formula, symmetry, case, method, result
MgY6Ru5, "C2/m, no. 12", "Pd atom occupying a Ru lattice site (Pd_{Ru}) (site 3 of 3), site fraction 1/10", r2SCAN, N(E) within ~0.4 eV of EF 0.524 states/eV per atom
In5N2As3, "Cm, no. 8", "Si atom occupying a N lattice site (Si_{N}), site fraction 1/6", r2SCAN, N(E) within ~0.4 eV of EF 0.189 states/eV per atom
Hf2Cr3Al, "R-3m, no. 166", "neutral Al vacancy defect (Vac_{Al}), cell size N_atoms = 24", PBEsol, N(E) within ~0.4 eV of EF 1.205 states/eV per atom
Ti3C2As, "P63/mmc, no. 194", -, HSE06, N(E) within ~0.4 eV of EF 0.357 states/eV per atom
D019 MoIr3, -, "Lu atom occupying a Mo lattice site (Lu_{Mo}), site fraction 1/6", PBEsol, N(E) within ~0.4 eV of EF 0.539 states/eV per atom
FeCoB2, "Pmc21, no. 26", -, OFR2, N(E) within ~0.4 eV of EF 0.574 states/eV per atom; near-EF spin polarization -42.89 %; max. atomic spin moment ms 1.147 μB
Ca4AuGa3, "Pmm2, no. 25", "neutral Au antisite on the Ga site (Au_{Ga}) (site 2 of 3), cell size N_atoms = 32", GAM, N(E) within ~0.4 eV of EF 0.681 states/eV per atom
Mg2IrCu3, "R-3m, no. 166", "neutral Ir antisite on the Cu site (Ir_{Cu}), cell size N_atoms = 24", PBEsol, N(E) within ~0.4 eV of EF 0.487 states/eV per atom